Computed values

PBE+D3(BJ) predicts that a two-dimensional (2D) nanosheet of TaMoS4 (tantalum molybdenum sulfide) in #6 (1 monolayer) has a ΔEf of -0.97 eV atom⁻¹. r2SCAN+D3(BJ) predicts that beta-GaS in #194 (remark: doubtful: it includes the strain energy of another functional's geometry) has a ΔEf of -0.83 eV atom⁻¹. Experimentally, it has a formation enthalpy of -209.2 kJ/mol (298.15 K).